Calculated properties

Task: estimate the r2SCAN on HSE06 geometries result for Fe on Al's site in wurtzite AlN (P63mc) (charge +1, spin 2, about C3v symmetry, nucleus: N with 1 Fe at 1.89 Å and 3 Al at 1.95 Å, 1.89 Å from the atom with the most spin).
Answer: ¹⁴N quadrupole coupling constant e²qQ/h 3.35 MHz and net unpaired spin inside the atomic Voronoi polyhedron -0.065 electrons

Q: What does r2SCAN on HSE06 geometries give for Mg on B's site next to Si on B's site in h-BN (P63/mmc) (at the measured lattice, charge +1, spin 1/2, about C1 symmetry, nucleus: N with 3 B at 1.44 to 1.45 Å, 2.39 Å from the atom with the most spin)?
A: The ¹⁴N quadrupole coupling constant e²qQ/h is 0.25 MHz and the net unpaired spin inside the atomic Voronoi polyhedron is 0.044 electrons.

Q: What does r2SCAN on HSE06 geometries give for P on the Si site complexed with B on the Si site in disilicon dinitride oxide (Cmc21) (charge +1, spin 1/2, about C1 symmetry, nucleus: N with 3 Si at 1.70 to 1.75 Å, 2.74 Å from the atom with the most spin) (remark: not fully relaxed)?
A: The ¹⁴N quadrupole coupling constant e²qQ/h is -1.89 MHz and the net unpaired spin inside the atomic Voronoi polyhedron is 0.052 electrons.

Task: estimate the r2SCAN on HSE06 geometries result for Ag on the Ga site in alpha-gallium nitride (charge -1, spin 1/2, about C3v symmetry, nucleus: N with 4 Ga at 1.94 to 1.96 Å, 3.04 Å from the atom with the most spin, mean of 3 alike).
Answer: ¹⁴N quadrupole coupling constant e²qQ/h 0.09 MHz and net unpaired spin inside the atomic Voronoi polyhedron 0.022 electrons